crystal; symmetry; case; method; remark; energy difference ΔE with respect to the P63mc ordered configuration [meV/atom]
VCrGaC (vanadium chromium gallium carbide); P-3m1, #164; -; OFR2; doubtful: it includes the strain energy of another functional's geometry; -3.563
SrCaNI; P-6m2; P3m1 order with 100% unlike pairs; DFT-PBEsol; -; 0.231